cubic copper in Fm-3m, under a constant hydrostatic pressure of 8 GPa, in tension along [111], other stresses relaxed, stress and strain counted from the hydrostatic state by r2SCAN meta-GGA (remark: past the first instability in r2SCAN) -> smallest copper–copper separation at maximum stress between atoms that were neighbours at zero strain 2.4 Å, longest Cu–Cu bond length at peak stress (bonds as defined in the unstrained crystal) 2.90 Å